| Compound | System | Method | Remark | Electron capture cross-section σn at 300 K via direct multiphonon emission, defect charge q = -1 before capture [cm²] |
|---|---|---|---|---|
| baddeleyite-type hafnium(IV) oxide | nearest-neighbor In_Hf–V_O pair, on O bonded to 3 Hf at 2.08 Å on average, magnetization 0 μB per cell at charge -1 and 1 μB per cell at charge -2 | HISS + one-dimensional multiphonon theory with HSE06 coupling | such values missed their lab check badly, and real capture can be far faster | 5.3e-18 |